Relaxed structures from a DFT study of interstitial H near the interface of amorphous Al2O3 on amorphous Si3N4

They can include metastable forms and reference structures, such as a clean host or a free molecule. Learned potentials proposed many of the starting structures, and made any amorphous part.

A periodic cell (Al52HN72O78Si54, charge -1), relaxed in r2SCAN:
257
Lattice="11 0 0 0 11 0 0 0 22.616" pbc="T T T"
Si 5.831 1.119 0.217
N 6.621 2.657 0.222
Si 0.85 6.183 0.152
O 0.083 4.726 0.275
N 4.518 4.821 0.276
N 10.719 1.915 0.422
N 0.117 10.229 0.44
O 0 7.516 0.52
Si 10.129 8.886 0.706
Al 2.003 9.888 0.728
N 2.264 3.219 0.791
Si 5.989 4.173 0.756
Al 8.779 2.357 0.944
O 8.599 0.553 1.103
Si 3.164 1.745 1.077
N 2.197 6.035 1.158
N 1.971 0.604 1.332
Si 3.135 4.611 1.273
Si 3.311 7.319 1.377
N 6.903 9.123 1.403
Si 0.304 0.646 1.509
N 8.754 6.033 1.648
N 6.062 0.565 1.806
N 2.487 8.679 2.007
Si 7.495 10.696 1.986
N 6.417 4.641 2.342
N 9.494 8.992 2.257
N 4.687 6.991 2.382
Si 5.85 8.335 2.531
N 4.039 1.882 2.551
Si 8.644 7.487 2.607
N 8.824 3.157 2.67
Si 8.132 4.737 2.651
Si 4.882 0.398 3.046
N 3.655 4.491 2.975
N 10.92 0.317 3.146
N 4.828 9.575 3.144
Si 5.084 5.449 3.16
N 7.088 7.467 3.353
Si 3.178 9.284 3.451
Si 9.695 10.13 3.581
N 8.089 10.786 3.635
Si 3.365 2.943 3.716
N 2.848 10.951 3.893
N 1.681 2.506 3.972
N 9.509 7.211 4.018
Si 1.331 0.838 4.051
N 0.371 4.929 4.113
Si 8.852 3.106 4.425
N 8.42 4.975 4.437
N 5.607 0.728 4.546
Si 10.156 5.82 4.673
Si 7.218 6.422 4.713
N 5.681 5.633 4.786
Si 7.211 0.441 4.966
Si 0.706 3.571 4.97
N 2.729 8.798 5.108
N 10.037 9.504 5.157
N 7.673 2.201 5.286
N 4.019 2.801 5.348
N 10.228 2.8 5.486
Si 9.342 7.965 5.557
Si 2.72 10.498 5.591
N 1.165 0.248 5.683
Si 4.892 1.401 5.898
N 7.641 7.469 5.989
N 10.256 6.679 6.201
N 7.201 10.31 6.331
Si 5.185 5.535 6.415
Si 10.875 10.424 6.353
N 1.488 3.733 6.511
Si 2.935 7.836 6.473
N 3.815 0.289 6.619
Si 3.159 3.449 6.692
N 4.619 7.25 6.701
Si 7.176 2.92 6.802
N 9.73 0.513 7.035
N 3.773 4.965 7.053
Si 7.187 8.666 7.075
N 6.045 1.658 7.185
Si 10.03 2.176 7.164
N 1.833 6.737 7.234
N 6.276 4.397 7.259
Si 8.354 10.7 7.536
Si 0.153 6.506 7.572
N 0.44 9.436 7.625
N 8.774 9.008 7.687
N 8.62 2.898 7.817
N 3.178 8.989 7.827
N 3.486 2.535 8.125
Si 0.866 3.929 8.136
Si 3.527 0.841 8.221
Si 2.922 5.845 8.248
Si 4.548 8.007 8.227
N 0.248 2.382 8.467
N 10.679 5.073 8.473
N 6.176 8.428 8.543
Si 10.155 8.869 8.624
Si 1.822 9.658 8.632
N 2.045 0.328 8.82
Si 6.261 1.133 8.828
N 7.61 0.065 9.037
Si 6.037 4.083 9.039
N 10.669 7.372 8.968
N 2.138 4.605 9.071
N 4.769 0.496 9.378
N 3.814 6.891 9.381
Si 8.296 3.27 9.48
N 6.705 2.57 9.578
Si 3.255 3.438 9.597
N 7.505 4.838 9.581
Si 1.182 1.546 9.68
N 4.662 4.317 10.007
Si 10.578 6.041 9.956
N 9.92 9.802 9.98
Si 6.188 8.456 10.279
N 1.602 9.151 10.265
Si 8.385 10.35 10.423
N 2.322 2.471 10.633
Al 3.069 8.127 10.702
N 9.359 3.11 10.82
O 6.29 6.763 10.844
N 4.696 9.115 10.826
Si 7.664 5.762 10.908
O 9.213 6.216 10.929
N 0.267 0.853 10.968
Si 0.306 10.065 10.96
Si 4.569 10.86 10.953
Al 4.573 5.811 11.055
O 0.718 5.921 11.066
N 7.48 9.06 11.171
N 8.635 0.48 11.637
Si 9.841 1.627 11.558
O 3.221 0.134 11.879
O 3.439 6.91 11.947
N 5.667 0.44 12.132
Al 2.65 1.774 12.313
Al 9.232 4.026 12.439
O 7.669 4.997 12.446
O 0.004 9.64 12.441
O 4.973 5.185 12.809
Al 0.952 5.818 12.769
Al 7.362 0.339 12.877
Al 7.329 8.462 12.946
O 3.99 2.792 13.07
O 9.825 2.353 13.18
O 10.568 4.741 13.275
Al 5.336 1.77 13.441
O 1.992 4.459 13.359
Al 4.81 10.239 13.442
Al 4.309 7.262 13.481
O 6.177 7.255 13.471
O 1.441 1.716 13.72
O 1.168 7.235 13.671
O 8.921 8.249 13.722
Al 9.956 9.729 13.742
Al 6.5 5.504 13.84
O 7.079 1.804 13.914
Al 0.631 3.375 13.926
O 3.944 8.874 13.906
O 6.656 9.851 13.857
Al 3.689 4.415 13.957
O 8.763 10.946 14.219
O 4.431 0.61 14.466
O 3.807 6.175 14.776
Al 8.802 1.738 14.855
O 0.301 9.86 14.907
Al 0.927 8.201 15.019
Al 1.026 0.534 15.07
O 7.871 5.99 15.091
O 5.95 4.318 15.174
Al 8.873 7.418 15.333
O 8.73 3.447 15.495
Al 7.525 10.293 15.533
O 10.521 1.264 15.703
O 0.549 3.577 15.698
O 3.394 3.682 15.668
O 10.571 7.358 15.91
O 2.358 0.118 16.141
Al 4.287 0.262 16.209
Al 7.445 4.631 16.249
O 2.23 8.274 16.201
O 8.322 8.853 16.2
Al 3.109 6.74 16.263
O 6.059 10.786 16.277
O 8.198 0.885 16.45
Al 4.959 3.47 16.545
Al 10.053 3.589 16.648
O 1.739 5.677 16.581
Al 1.979 3.931 16.704
O 4.857 1.769 16.922
Al 0.156 6.285 17.183
Al 6.596 1.282 17.302
O 9.749 5.198 17.334
Al 2.395 9.696 17.289
Al 9.936 0.824 17.356
O 6.783 3.237 17.38
O 6.749 5.756 17.618
O 4.067 10.066 17.573
O 4.133 6.767 17.663
O 9.596 2.501 17.965
O 6.593 8.666 17.952
O 9.64 10.198 18.047
O 4.494 4.156 18.12
Al 8.336 8.952 18.114
O 1.472 3.444 18.326
Al 5.808 7.153 18.313
O 0.496 0.835 18.363
O 1.373 9.276 18.617
Al 5.436 9.879 18.731
O 6.677 0.317 18.816
Al 6.238 4.435 18.802
O 0.796 6.426 18.797
O 9.061 7.447 18.781
Al 3.659 6.204 19.313
H 4.957 8.278 19.302
Al 0.023 10.311 19.299
Al 1.449 1.932 19.436
Al 9.157 5.767 19.355
Al 9.175 3.151 19.519
O 7.886 4.468 19.613
O 3.221 1.803 19.726
Al 3.994 3.365 19.679
O 10.313 4.469 19.761
Al 1.073 4.805 19.913
O 5.376 6.039 19.876
Al 1.23 7.799 19.864
O 2.915 4.783 20.015
O 7.987 9.418 20.029
O 2.988 7.647 20.055
O 5.676 3.395 20.206
O 4.52 10.265 20.22
Al 7.863 0.258 20.257
O 8.084 2.062 20.34
O 9.761 0.25 20.446
O 10.855 8.793 20.412
Al 9.197 8.189 20.576
O 1.358 0.514 20.704
O 0.999 3.137 20.929
Al 3.305 0.36 20.975
O 9.043 6.459 21.066
Al 4.107 8.695 21.077
Al 7.199 3.382 21.205
O 1.05 6.279 21.158
O 5.97 8.047 21.494
Al 10.89 0.511 21.703
O 6.748 0.039 21.796
Al 5.34 6.319 21.837
O 2.859 9.744 21.863
O 6.834 5.236 22.223
Al 7.06 9.221 22.199
O 8.789 3.719 22.254
O 8.866 8.788 22.269
N 4.18 1.214 22.415
Al 8.7 5.476 22.501
O 3.941 7.457 22.469
Si 0.764 3.248 22.583

A periodic cell (Al52HN72O78Si54, net moment 1 μB), relaxed in r2SCAN:
257
Lattice="11 0 0 0 11 0 0 0 22.616" pbc="T T T"
Si 0.869 6.196 0.148
Si 5.828 1.126 0.229
N 6.611 2.663 0.221
O 0.09 4.741 0.23
N 4.519 4.829 0.279
N 10.726 1.924 0.423
O 0.007 7.525 0.501
N 0.108 10.233 0.451
Si 10.12 8.886 0.711
N 2.271 3.219 0.793
Si 5.99 4.176 0.768
Al 1.978 9.88 0.778
Al 8.789 2.352 0.96
O 8.594 0.548 1.089
Si 3.163 1.74 1.084
N 2.187 6.025 1.187
N 1.964 0.606 1.336
Si 3.138 4.607 1.289
Si 3.292 7.305 1.443
N 6.879 9.117 1.386
Si 0.298 0.656 1.524
N 8.772 6.022 1.661
N 6.063 0.561 1.807
N 2.468 8.669 2.044
Si 7.494 10.687 1.983
N 6.423 4.643 2.346
N 9.484 8.986 2.258
N 4.683 6.981 2.414
N 4.043 1.878 2.549
Si 5.852 8.327 2.542
Si 8.66 7.472 2.623
N 8.832 3.15 2.675
Si 8.142 4.728 2.664
N 3.664 4.481 2.979
Si 4.882 0.391 3.051
N 4.829 9.569 3.145
N 10.919 0.316 3.154
Si 5.091 5.438 3.181
N 7.096 7.458 3.351
Si 3.183 9.28 3.475
Si 9.694 10.123 3.588
N 8.089 10.777 3.629
Si 3.369 2.934 3.723
N 2.855 10.949 3.897
N 1.686 2.502 3.973
N 9.522 7.208 4.03
Si 1.335 0.835 4.061
N 0.381 4.924 4.116
Si 8.864 3.098 4.434
N 8.429 4.968 4.441
N 5.614 0.727 4.543
Si 10.169 5.816 4.684
Si 7.226 6.414 4.718
N 5.693 5.619 4.796
Si 7.217 0.438 4.966
Si 0.715 3.568 4.978
N 2.734 8.793 5.119
N 10.044 9.498 5.157
N 7.684 2.194 5.286
N 4.027 2.799 5.348
N 10.239 2.793 5.489
Si 9.348 7.961 5.575
Si 2.727 10.493 5.598
N 1.173 0.244 5.687
Si 4.902 1.4 5.897
N 7.646 7.461 5.989
N 10.263 6.669 6.212
N 7.209 10.305 6.327
Si 5.196 5.525 6.426
Si 10.885 10.416 6.353
N 1.496 3.725 6.518
Si 2.944 7.823 6.479
N 3.826 0.284 6.612
Si 3.168 3.444 6.695
N 4.63 7.239 6.699
Si 7.189 2.916 6.804
N 9.742 0.505 7.035
N 3.784 4.956 7.063
Si 7.19 8.661 7.072
N 6.058 1.653 7.18
Si 10.042 2.167 7.168
N 1.843 6.725 7.244
N 6.288 4.391 7.264
Si 8.365 10.692 7.53
Si 0.163 6.492 7.581
N 0.455 9.417 7.614
N 8.787 8.997 7.672
N 8.633 2.892 7.817
N 3.194 8.979 7.825
N 3.497 2.525 8.123
Si 0.878 3.917 8.148
Si 3.53 0.833 8.208
Si 4.56 7.994 8.225
Si 2.931 5.833 8.26
N 0.258 2.368 8.473
N 10.695 5.062 8.488
N 6.185 8.424 8.541
Si 10.168 8.856 8.611
Si 1.835 9.641 8.624
N 2.054 0.311 8.81
Si 6.274 1.126 8.819
N 7.623 0.056 9.034
Si 6.052 4.077 9.045
N 10.675 7.362 8.973
N 2.15 4.589 9.086
N 4.777 0.481 9.351
N 3.827 6.883 9.387
Si 8.309 3.26 9.481
N 6.717 2.561 9.576
Si 3.273 3.423 9.599
N 7.52 4.83 9.587
Si 1.194 1.524 9.675
N 4.676 4.308 10.012
Si 10.6 6.036 9.968
N 9.943 9.803 9.957
Si 6.203 8.445 10.275
N 1.625 9.139 10.259
Si 8.408 10.335 10.409
N 2.349 2.432 10.624
Al 3.085 8.114 10.702
N 9.372 3.086 10.82
O 6.295 6.758 10.842
N 4.716 9.113 10.842
Si 7.678 5.763 10.91
O 9.236 6.191 10.942
Si 0.323 10.039 10.95
Si 4.589 10.856 10.917
N 0.3 0.829 10.983
Al 4.587 5.802 11.063
O 0.744 5.947 11.081
N 7.505 9.044 11.158
N 8.679 0.443 11.642
Si 9.867 1.61 11.559
O 3.267 0.085 11.936
O 3.464 6.915 11.964
N 5.68 0.475 12.072
Al 2.642 1.745 12.306
Al 9.227 4.017 12.43
O 7.668 4.99 12.442
O 0.016 9.559 12.418
Al 7.354 0.329 12.82
O 4.985 5.157 12.816
Al 0.941 5.824 12.787
Al 7.33 8.448 12.932
O 3.971 2.782 13.046
O 9.843 2.336 13.186
O 10.558 4.736 13.273
Al 4.722 10.273 13.344
Al 5.362 1.803 13.377
O 1.981 4.457 13.361
Al 4.315 7.28 13.502
O 6.176 7.252 13.488
O 1.429 1.704 13.712
O 1.168 7.21 13.739
Al 9.961 9.726 13.703
Al 6.51 5.494 13.831
O 8.894 8.279 13.8
O 6.658 9.872 13.788
O 7.105 1.804 13.852
Al 0.618 3.369 13.902
Al 3.677 4.401 13.923
O 3.958 8.893 13.953
O 8.777 10.924 14.228
O 4.494 0.633 14.441
Al 8.765 1.72 14.808
O 3.814 6.159 14.781
O 0.286 9.875 14.898
Al 0.985 0.55 15.05
O 7.898 5.98 15.079
Al 0.903 8.216 15.051
O 6.002 4.292 15.195
Al 8.842 7.43 15.396
O 8.735 3.401 15.505
Al 7.508 10.247 15.455
O 10.458 1.245 15.735
O 0.56 3.535 15.689
O 3.412 3.624 15.654
O 10.544 7.404 15.981
O 2.345 0.149 16.105
Al 4.227 0.284 16.148
Al 7.517 4.626 16.22
Al 3.099 6.759 16.242
O 2.226 8.305 16.229
O 5.856 10.237 16.175
O 8.113 8.786 16.325
H 5.617 9.307 16.305
O 7.975 0.816 16.357
Al 4.987 3.442 16.477
Al 10.07 3.534 16.646
O 1.756 5.662 16.58
Al 1.99 3.906 16.685
O 5.118 1.685 16.776
Al 0.166 6.262 17.181
O 9.767 5.157 17.33
Al 2.346 9.748 17.301
Al 9.984 0.785 17.389
Al 6.764 1.516 17.451
O 6.895 3.288 17.453
O 6.821 5.727 17.577
O 4.143 6.821 17.658
O 3.984 10.245 17.66
O 9.544 2.437 17.969
O 4.554 4.088 18.078
O 9.575 10.192 18.063
Al 5.842 7.008 18.203
Al 8.208 8.964 18.21
O 1.484 3.416 18.319
O 6.324 8.66 18.297
O 0.516 0.789 18.372
O 1.374 9.273 18.646
O 6.694 0.373 18.804
Al 6.28 4.43 18.807
O 0.821 6.43 18.801
O 8.952 7.443 18.822
Al 5.376 10.129 18.751
Al 3.661 6.211 19.296
Al 10.995 10.272 19.315
Al 1.474 1.916 19.438
Al 9.168 5.766 19.384
Al 9.204 3.143 19.539
O 7.907 4.473 19.648
O 3.262 1.769 19.701
Al 4.015 3.348 19.66
O 10.34 4.466 19.757
O 5.397 6.107 19.794
Al 1.101 4.798 19.907
Al 1.277 7.804 19.872
O 2.952 4.778 19.98
O 3.103 7.706 20.018
O 7.995 9.447 20.061
O 5.689 3.424 20.21
Al 7.91 0.271 20.321
O 8.08 2.066 20.341
O 4.51 10.168 20.251
O 10.855 8.765 20.409
O 9.787 0.25 20.463
Al 9.198 8.173 20.599
O 1.388 0.524 20.721
O 1.04 3.142 20.925
Al 3.288 0.34 21
O 9.091 6.446 21.093
Al 7.212 3.4 21.224
O 1.14 6.307 21.157
Al 4.082 8.686 21.22
O 5.91 8.067 21.45
Al 10.92 0.52 21.72
O 6.74 0.045 21.787
Al 5.331 6.319 21.88
O 2.829 9.741 21.905
O 6.839 5.251 22.225
Al 7.039 9.218 22.19
O 8.791 3.711 22.262
O 8.853 8.783 22.273
N 4.178 1.201 22.413
Al 8.729 5.466 22.525
O 3.932 7.445 22.53
Si 0.777 3.255 22.581

A periodic cell (Al52HN72O78Si54, charge +1), relaxed in r2SCAN:
257
Lattice="11 0 0 0 11 0 0 0 22.616" pbc="T T T"
Si 5.833 1.123 0.225
N 6.614 2.663 0.229
O 0.099 4.729 0.228
Si 0.869 6.189 0.16
N 4.522 4.829 0.277
N 10.727 1.911 0.408
N 0.12 10.224 0.438
O -0.001 7.514 0.506
Si 10.129 8.884 0.717
N 2.277 3.216 0.781
Si 5.99 4.176 0.771
Al 1.997 9.883 0.758
Al 8.794 2.351 0.959
O 8.601 0.547 1.097
Si 3.17 1.737 1.071
N 2.192 6.025 1.189
N 1.97 0.605 1.325
Si 3.14 4.606 1.285
Si 3.3 7.307 1.427
N 6.893 9.115 1.395
Si 0.303 0.646 1.511
N 8.77 6.027 1.669
N 6.067 0.559 1.805
N 2.477 8.673 2.032
Si 7.499 10.688 1.987
N 6.426 4.644 2.35
N 9.496 8.986 2.265
N 4.69 6.984 2.403
N 4.044 1.875 2.544
Si 5.853 8.331 2.544
Si 8.655 7.48 2.625
N 8.838 3.152 2.679
Si 8.143 4.73 2.668
Si 4.889 0.393 3.048
N 3.668 4.481 2.977
N 10.923 0.315 3.147
N 4.829 9.573 3.147
Si 5.093 5.443 3.177
N 7.095 7.468 3.362
Si 3.181 9.284 3.468
Si 9.7 10.126 3.59
N 8.092 10.776 3.636
Si 3.373 2.935 3.718
N 2.848 10.951 3.896
N 1.69 2.506 3.979
N 9.513 7.207 4.037
Si 1.331 0.84 4.058
N 0.386 4.933 4.129
Si 8.87 3.099 4.435
N 5.616 0.726 4.546
N 8.431 4.968 4.45
Si 10.166 5.816 4.691
Si 7.229 6.423 4.725
N 5.693 5.629 4.797
Si 7.22 0.438 4.969
Si 0.719 3.572 4.981
N 2.735 8.8 5.125
N 10.04 9.503 5.169
N 7.689 2.192 5.29
N 4.031 2.802 5.351
N 10.245 2.794 5.496
Si 9.348 7.963 5.572
Si 2.723 10.502 5.592
N 1.169 0.25 5.692
Si 4.903 1.401 5.896
N 7.645 7.47 6.007
N 10.261 6.677 6.221
N 7.211 10.315 6.346
Si 5.198 5.529 6.422
Si 10.884 10.42 6.361
N 1.501 3.732 6.527
Si 2.94 7.835 6.485
N 3.824 0.286 6.616
Si 3.172 3.448 6.697
N 4.63 7.246 6.707
Si 7.192 2.917 6.799
N 9.747 0.51 7.056
N 3.787 4.963 7.071
Si 7.196 8.675 7.087
N 6.057 1.658 7.187
Si 10.048 2.172 7.171
N 6.287 4.392 7.262
N 1.839 6.74 7.262
Si 0.155 6.505 7.593
N 0.45 9.424 7.633
Si 8.367 10.704 7.55
N 8.776 9.012 7.711
N 8.635 2.896 7.819
N 3.194 8.985 7.848
N 3.502 2.531 8.132
Si 3.531 0.838 8.208
Si 0.883 3.926 8.153
Si 4.567 8.004 8.222
Si 2.928 5.84 8.257
N 0.263 2.379 8.488
N 10.698 5.069 8.499
N 6.176 8.448 8.577
Si 10.162 8.868 8.634
Si 1.83 9.655 8.633
N 2.059 0.322 8.826
Si 6.28 1.136 8.822
Si 6.052 4.079 9.033
N 10.658 7.368 8.993
N 7.628 0.072 9.06
N 2.156 4.599 9.098
N 4.782 0.478 9.357
N 3.836 6.9 9.397
Si 8.309 3.265 9.476
N 6.717 2.57 9.582
Si 3.278 3.427 9.603
N 7.517 4.84 9.579
Si 1.201 1.538 9.686
N 4.684 4.309 10.02
Si 10.595 6.035 9.976
N 9.943 9.809 9.991
Si 6.212 8.462 10.308
N 1.623 9.162 10.277
Si 8.411 10.354 10.435
N 2.37 2.436 10.645
Al 3.08 8.145 10.695
N 9.369 3.096 10.821
Si 7.665 5.751 10.911
O 6.296 6.767 10.866
Si 4.61 10.893 10.927
N 0.302 0.851 10.996
Al 4.554 5.838 10.982
O 9.232 6.153 10.98
N 4.736 9.133 10.956
Si 0.322 10.063 10.971
O 0.739 5.946 11.089
N 7.512 9.057 11.198
Si 9.867 1.627 11.569
N 8.684 0.456 11.678
O 3.433 6.924 11.938
O 3.297 0.093 11.976
N 5.71 0.505 12.09
Al 2.657 1.763 12.331
Al 9.247 4.053 12.405
O 7.646 4.972 12.449
O 0.034 9.613 12.456
Al 0.943 5.83 12.791
Al 7.373 0.34 12.877
O 4.939 5.251 12.85
Al 7.342 8.468 12.967
O 3.999 2.784 13.115
O 9.849 2.361 13.191
O 10.558 4.757 13.286
Al 4.785 10.259 13.278
O 1.981 4.459 13.369
Al 4.382 7.074 13.429
Al 5.358 1.769 13.451
O 6.202 7.253 13.507
O 1.439 1.715 13.721
O 1.159 7.229 13.737
Al 9.945 9.742 13.721
O 8.903 8.273 13.815
O 6.599 9.851 13.846
O 7.086 1.788 13.944
Al 0.602 3.373 13.915
Al 6.544 5.484 13.852
O 3.979 8.8 13.9
Al 3.663 4.396 13.97
O 8.732 10.912 14.25
O 4.474 0.53 14.445
H 3.303 8.869 14.597
O 3.8 6.186 14.818
Al 8.8 1.722 14.853
O 0.263 9.865 14.929
Al 0.989 0.552 15.056
O 7.891 5.965 15.097
Al 0.829 8.187 15.068
O 5.975 4.297 15.17
Al 8.814 7.429 15.418
O 8.751 3.416 15.509
Al 7.469 10.272 15.553
O 10.495 1.268 15.713
O 0.553 3.569 15.692
O 3.39 3.706 15.683
O 10.517 7.398 16.01
O 2.356 0.129 16.072
O 2.297 8.348 16.084
Al 4.275 0.281 16.19
Al 7.499 4.577 16.226
Al 3.084 6.751 16.283
O 8.089 8.775 16.327
O 8.169 0.864 16.438
O 6.026 10.701 16.411
Al 4.963 3.493 16.523
O 1.715 5.705 16.594
Al 10.075 3.542 16.669
Al 1.963 3.942 16.699
O 4.895 1.784 16.849
Al 0.121 6.265 17.23
Al 6.623 1.317 17.296
O 9.745 5.158 17.339
Al 2.332 9.754 17.272
Al 9.916 0.788 17.362
O 6.822 3.202 17.382
O 6.792 5.681 17.573
O 3.985 10.14 17.591
O 4.136 6.822 17.674
O 9.607 2.462 17.996
O 9.577 10.165 18.042
O 4.537 4.158 18.116
Al 5.842 6.975 18.242
Al 8.206 8.949 18.223
O 0.518 0.766 18.321
O 1.478 3.417 18.31
O 6.351 8.612 18.293
O 1.333 9.213 18.562
Al 5.411 10.1 18.653
O 6.694 0.386 18.835
Al 6.293 4.343 18.779
O 0.815 6.415 18.821
O 8.971 7.425 18.81
Al 3.663 6.196 19.32
Al 10.989 10.265 19.274
Al 1.468 1.896 19.408
Al 9.152 5.76 19.41
Al 9.208 3.137 19.553
O 7.901 4.455 19.622
O 3.256 1.772 19.682
Al 4.01 3.35 19.68
O 10.33 4.473 19.776
O 5.383 6.128 19.834
Al 1.087 4.796 19.941
Al 1.274 7.793 19.878
O 2.933 4.771 20
O 3.088 7.702 20.007
O 8.01 9.441 20.055
O 5.691 3.407 20.21
O 4.509 10.152 20.169
Al 7.892 0.279 20.302
O 9.793 0.257 20.427
O 8.102 2.07 20.376
O 10.867 8.771 20.4
Al 9.209 8.182 20.605
O 1.391 0.498 20.68
O 1.024 3.119 20.913
Al 3.315 0.334 20.964
O 9.071 6.454 21.098
Al 7.213 3.394 21.235
O 1.132 6.306 21.167
Al 4.099 8.692 21.188
O 5.917 8.082 21.457
Al 10.926 0.502 21.695
O 6.743 0.043 21.789
Al 5.335 6.327 21.878
O 2.861 9.752 21.889
O 6.839 5.252 22.224
Al 7.047 9.226 22.198
O 8.792 3.723 22.27
O 8.862 8.79 22.276
N 4.186 1.202 22.395
Al 8.717 5.475 22.535
O 3.927 7.444 22.508
Si 0.779 3.241 22.575
